With AM05, we obtain for a (110)-oriented surface of Ti4TaRu5 intermetallic (space group P4/mmm) (4.3 Å slab) (remark: doubtful: it includes the strain energy of another functional's geometry) a surface energy σ of 2.69 J m⁻².